DFT results

Ba2Ni2Pt [#164] was studied in PET-OMat-S (machine-learned potential), where its energy of formation equals -0.28 eV/atom.
Within SevenNet-0 (machine-learned potential), CsSnO6I [P312] is found to have an elastic constant C44 of 7.97 GPa, a Poisson's ratio (Hill average) of 0.289, a longitudinal speed of sound in a polycrystal of 3.522 km/s, a transverse speed of sound in a polycrystal of 1.918 km/s and an elastic Debye temperature of 237.2 K.
In2AsSb [P4/nmm] was studied in rMS-RPBEl, where its volume equals 26.5 Å³/atom.
Li2TlGaSe4 [#82] was studied in r2SCAN+D4, where its mean electronic relative permittivity equals 6.243 and its long-wavelength refractive index (mean over directions) equals 2.498.
Mg2Hg4Se5S [#8] (+0.75% biaxial strain in the (100) plane) was studied in DFT (LDA) (remark: doubtful: the gap is so narrow that the bands may be crossed or inverted), where its computed band gap equals 0.06 eV.
Within DFT-PBEsol, Mg2C3 [#58] is found to have a volume of 12.5 Å³/atom.
Within DFT-PBEsol, Ba2SrSiO5 [#140] is found to have a volume of 15.7 Å³/atom.
Within DFT-PBEsol, CuCNTe [#186] is found to have a static permittivity of 6.0.
Within DFT (LDA), ScAgSSe [#8] (-3% biaxial strain in the (010) plane) is found to have a computed band gap of 0.68 eV.
Within DFT (LDA), ordered Ta1.5Nb0.5VC3 [#156] is found to have a density of states within about 0.4 eV of the Fermi level of 0.402 states/eV per atom.
LuSi2NbO8 [#82] was studied in DFT-PBEsol, where its elastic Debye temperature equals 621.1 K.
Within OFR2, YNi2Ga [#194] is found to have a volume of 15.9 Å³/atom.